Calculated properties

We ran harmonic transition-state theory on r2SCAN+rVV10//rev-vdW-DF2 on the decomposition of surface-bound Al(C2H5)Br2 to surface-bound AlBr2 and C2H5 on aluminum-terminated Al3Ta(110) (remark: the same calculation in rev-vdW-DF2 missed its lab check on barriers; the saddle is mainly another motion than the bond's breaking) and found that its log10 of the forward rate constant in s⁻¹ at 200 °C is 4.9, its log10 of the forward rate constant in s⁻¹ at 300 °C is 6.2, its log10 of the forward rate constant in s⁻¹ at 400 °C is 7.0, its common logarithm of the rate constant of the back reaction in s⁻¹ per site, at 300 °C and unit coverages is 11.1 and its log10 of the fraction of gas-phase collisions with the surface that lead to reaction at 300 °C is 0.0. When RuO3(ads) → RuO2(ads) + O(ads) on Ru(0001) at a C precoverage of 3.9 nm⁻² (surface cell area 1.02 nm²) is calculated with harmonic transition-state theory on RPBE//rev-vdW-DF2 (remark: the layer rearranges into a higher form than its reference, and a lower one may exist; an adsorbed state may be short-lived; the search may have missed a lower arrangement of the layer), the log10 of the forward rate constant in s⁻¹ at 200 °C is 13.0, the log10 of the forward rate constant in s⁻¹ at 300 °C is 13.1 and the log10 of the forward rate constant in s⁻¹ at 400 °C is 13.1. We ran harmonic transition-state theory on optB88-vdW//rev-vdW-DF2 on Ta(NH2)Br2* → Ta(NH)Br2* + H* on the N-terminated ε-TaN(10-11) surface (remark: the same calculation in rev-vdW-DF2 missed its lab check on barriers) and found that its log10 of the forward rate constant in s⁻¹ at 200 °C is 4.1, its log10 of the forward rate constant in s⁻¹ at 300 °C is 5.6, its log10 of the forward rate constant in s⁻¹ at 400 °C is 6.7 and its common logarithm of the rate constant of the back reaction in s⁻¹ per site, at 300 °C and unit coverages is -8.0. We ran harmonic transition-state theory on rev-vdW-DF2 on the reaction Mo(NH2)I* → Mo(NH2)* + I* on Mo/N-terminated β-Mo2N(001) (remark: this method missed its lab check on barriers; the program warned about an electronic state) and found that its log10 of the forward rate constant in s⁻¹ at 200 °C is 9.6, its log10 of the forward rate constant in s⁻¹ at 300 °C is 10.1 and its log10 of the forward rate constant in s⁻¹ at 400 °C is 10.4.